{"formula": "BeNaSb", "sg": "P6₃/mmc, No. 194", "case": "holes", "xc": "HSE06+SOC", "Seebeck coefficient at 600 K and a carrier concentration of 1e+18 cm⁻³ [μV K⁻¹]": 515, "Seebeck coefficient at 600 K and a carrier concentration of 1e+19 cm⁻³ [μV K⁻¹]": 320, "Seebeck coefficient at 600 K and a carrier concentration of 1e+20 cm⁻³ [μV K⁻¹]": 148, "Seebeck coefficient at 600 K and a carrier concentration of 1e+21 cm⁻³ [μV K⁻¹]": 62}
{"formula": "ZrCu₂TeSeS", "sg": "C2/m, No. 12", "case": "holes", "xc": "r2SCAN+SOC", "remark": "The undoped crystal's own electrons and holes change the coefficient by 10 μV/K or more up to 10¹⁹ per cm³ at 600 K and up to 10¹⁹ at 900 K, and the second set's often at heavier doping and lower temperature too. Those values hang on the gap, and on giving electrons and holes the same relaxation time. r2SCAN usually makes a gap too narrow. HSE06 gives these bands a gap of 0.70 eV", "Seebeck coefficient at 600 K and a carrier concentration of 1e+18 cm⁻³ [μV K⁻¹]": 202, "Seebeck coefficient at 600 K and a carrier concentration of 1e+19 cm⁻³ [μV K⁻¹]": 273, "Seebeck coefficient at 600 K and a carrier concentration of 1e+20 cm⁻³ [μV K⁻¹]": 116}
{"formula": "Sr3CaF8", "sg": "I4/mmm", "case": "electrons", "xc": "r2SCAN+SOC", "Seebeck coefficient at 600 K and a carrier concentration of 1e+18 cm⁻³ [μV K⁻¹]": -506, "Seebeck coefficient at 600 K and a carrier concentration of 1e+19 cm⁻³ [μV K⁻¹]": -310, "Seebeck coefficient at 600 K and a carrier concentration of 1e+20 cm⁻³ [μV K⁻¹]": -133}
{"formula": "ordered Cs₀.₅Li₀.₅NH₂", "sg": "P6₂22, No. 180", "case": "n-type carriers", "xc": "HSE06+SOC", "Seebeck coefficient at 600 K and a carrier concentration of 1e+18 cm⁻³ [μV K⁻¹]": -484, "Seebeck coefficient at 600 K and a carrier concentration of 1e+19 cm⁻³ [μV K⁻¹]": -288, "Seebeck coefficient at 600 K and a carrier concentration of 1e+20 cm⁻³ [μV K⁻¹]": -118}